First-principles data

TASK run on H_i near SiO2 on polar-face 4H-SiC (model 3), 1.4 Å into the amorphous SiO2 from interface 1, the Si face, (0001), of 4H-SiC against SiO2, bonded to 1 C at charge +1, bonded to 1 C at charge -1 (remark: one site in one model; its rebonding leaves an atom further out short of a bond; the same calculation in HSE06 missed its lab check) finished: transition level above valence band of 4H-SiC (+1/0) = 1.45 eV, transition level above valence band of 4H-SiC (0/-1) = 2.14 eV